Computed values

formula  case  functional  remark  result
Sb4SeTe5  neutral Sb-on-Te antisite (site 1 of 3) in a sheet, 20-atom cell  GGA-PBEsol  -  thickness between the outermost atoms 7.311 Å; average outward movement of the atoms coordinating the defect site -0.122 Å; greatest distance moved by any host atom 0.146 Å
MgF2  (110) film, about 10 Å thick, with H for the outermost F  GGA-PBEsol  -  thickness between the outermost atoms 9.086 Å; shortest interatomic distance between a substituted site and the remainder of the film 1.885 Å
WTaS$_{2}$Se$_{2}$  neutral vacancy on the selenium sublattice ($\mathrm{V_{Se}}$) (next to 1 Ta and 2 W) in a sheet, simulation box of 36 atoms  r²SCAN  -  thickness between the outermost atoms 3.284 Å; average outward movement of the atoms coordinating the defect site 0.188 Å; greatest distance moved by any host atom 0.491 Å
MoW$_{2}$S$_{4}$Te$_{2}$  neutral tellurium antisite on the sulfur site ($\mathrm{Te_{S}}$) (site 4 of 4) in a sheet, simulation box of 27 atoms  r²SCAN  -  thickness between the outermost atoms 3.863 Å; average outward movement of the atoms coordinating the defect site 0.027 Å; greatest distance moved by any host atom 0.109 Å
Zr$_{3}$Se$_{4}$Te$_{2}$  neutral vacancy on the selenium sublattice ($\mathrm{V_{Se}}$) (site 2 of 2) in a sheet, simulation box of 27 atoms  r²SCAN  -  thickness between the outermost atoms 3.880 Å; average outward movement of the atoms coordinating the defect site 0.352 Å; greatest distance moved by any host atom 0.365 Å
PtSnHfSe$_{6}$  neutral selenium antisite on the platinum site ($\mathrm{Se_{Pt}}$) in a sheet, simulation box of 36 atoms  HSE06  -  thickness between the outermost atoms 3.104 Å; average outward movement of the atoms coordinating the defect site 0.096 Å; greatest distance moved by any host atom 0.105 Å
HfZrS2Te2  Bi substituting for Te (next to 2 Hf and 1 Zr) in a sheet, 8.33% Bi  r²SCAN  -  thickness between the outermost atoms 3.867 Å; average bond length at the dopant site (3 nearest neighbors) 3.058 Å; relative change in area per atom -0.945 %
ordered MoS$_{1.25}$Se$_{0.5}$Te$_{0.25}$  neutral vacancy on the selenium sublattice ($\mathrm{V_{Se}}$) (site 2 of 2) in a sheet, simulation box of 36 atoms  r²SCAN  -  thickness between the outermost atoms 3.754 Å; average outward movement of the atoms coordinating the defect site -0.031 Å; greatest distance moved by any host atom 0.118 Å
TiHf$_{2}$Te$_{6}$  neutral vacancy on the hafnium sublattice ($\mathrm{V_{Hf}}$) in a sheet, simulation box of 27 atoms  r²SCAN  -  thickness between the outermost atoms 3.603 Å; average outward movement of the atoms coordinating the defect site -0.024 Å; greatest distance moved by any host atom 0.209 Å
HfSeTe  neutral vacancy on the hafnium sublattice ($\mathrm{V_{Hf}}$) (next to 3 Se and 3 Te) in a sheet, simulation box of 27 atoms  r²SCAN  -  thickness between the outermost atoms 3.983 Å; average outward movement of the atoms coordinating the defect site 0.179 Å; greatest distance moved by any host atom 0.780 Å
YFeF6  Co substituting for Fe in a sheet, 25% Co  HSE06  -  thickness between the outermost atoms 2.533 Å; average bond length at the dopant site (6 nearest neighbors) 1.922 Å; relative change in area per atom -0.377 %
HfZrTiS6  Cl substituting for S (next to 2 Hf and 1 Zr) in a sheet, 8.33% Cl  r²SCAN  -  thickness between the outermost atoms 2.963 Å; average bond length at the dopant site (3 nearest neighbors) 2.709 Å; relative change in area per atom -0.119 %
ZnSnSSe  bromine substituting for selenium ($\mathrm{Br_{Se}}$) in a sheet, with 11.1% bromine  r²SCAN  -  thickness between the outermost atoms 5.975 Å; average bond length at the dopant site (3 nearest neighbors) 2.999 Å; relative change in area per atom -1.266 %
SnTiO3  neutral Sn-on-Ti antisite in a sheet, 30-atom cell  GGA-PBEsol  -  thickness between the outermost atoms 4.428 Å; average outward movement of the atoms coordinating the defect site 0.097 Å; greatest distance moved by any host atom 0.098 Å
Pd2GeO6  neutral O vacancy (next to 3 Pd) in a sheet, 27-atom cell  HSE06  -  thickness between the outermost atoms 1.985 Å; average outward movement of the atoms coordinating the defect site -0.031 Å; greatest distance moved by any host atom 0.071 Å
Mn$_{2}$GeI$_{6}$  neutral vacancy on the manganese sublattice ($\mathrm{V_{Mn}}$) in a sheet, simulation box of 36 atoms  r²SCAN  not the ground state  thickness between the outermost atoms 3.349 Å; average outward movement of the atoms coordinating the defect site 0.084 Å; greatest distance moved by any host atom 0.174 Å
MnCa$_{2}$Br$_{6}$  neutral vacancy on the bromine sublattice ($\mathrm{V_{Br}}$) (next to 3 Ca) in a sheet, simulation box of 27 atoms  r²SCAN  -  thickness between the outermost atoms 3.355 Å; average outward movement of the atoms coordinating the defect site 0.332 Å; greatest distance moved by any host atom 0.385 Å
Rb$_{3}$HCl$_{2}$  film, in (11$\bar{2}$0) orientation,, thickness ≈ 9 Å, indexed as {110} in the underlying cubic cell, Cs substituted for the outermost Rb  GGA-PBEsol  -  thickness between the outermost atoms 7.297 Å; shortest interatomic distance between a substituted site and the remainder of the film 3.301 Å
CuC2NH2Br  Te substituting for Br in a sheet, 25% Te  r²SCAN  -  thickness between the outermost atoms 4.177 Å; average bond length at the dopant site (3 nearest neighbors) 2.518 Å; relative change in area per atom 0.273 %
AgBSe$_{2}$  neutral vacancy on the silver sublattice ($\mathrm{V_{Ag}}$) in a sheet, simulation box of 32 atoms  GGA-PBEsol  -  thickness between the outermost atoms 3.296 Å; average outward movement of the atoms coordinating the defect site -0.095 Å; greatest distance moved by any host atom 0.296 Å
Sc$_{2}$PTe$_{2}$  chlorine substituting for tellurium ($\mathrm{Cl_{Te}}$) in a sheet, with 7.14% chlorine  r²SCAN  -  thickness between the outermost atoms 6.853 Å; average bond length at the dopant site (3 nearest neighbors) 2.592 Å; relative change in area per atom 0.152 %
TaSn$_{2}$TiS$_{8}$  neutral vacancy on the sulfur sublattice ($\mathrm{V_{S}}$) (next to 1 Sn and 2 Ta) in a sheet, simulation box of 36 atoms  r²SCAN  -  thickness between the outermost atoms 3.355 Å; average outward movement of the atoms coordinating the defect site 0.462 Å; greatest distance moved by any host atom 0.587 Å
ordered MoS$_{0.5}$SeTe$_{0.5}$  neutral vacancy on the molybdenum sublattice ($\mathrm{V_{Mo}}$) (next to 2 S, 2 Se and 2 Te) in a sheet, simulation box of 36 atoms  r²SCAN  -  thickness between the outermost atoms 3.648 Å; average outward movement of the atoms coordinating the defect site -0.001 Å; greatest distance moved by any host atom 0.146 Å
CoTeMoO$_{6}$  neutral vacancy on the molybdenum sublattice ($\mathrm{V_{Mo}}$) in a sheet, simulation box of 36 atoms  r²SCAN  not the ground state  thickness between the outermost atoms 8.623 Å; average outward movement of the atoms coordinating the defect site -0.093 Å; greatest distance moved by any host atom 1.853 Å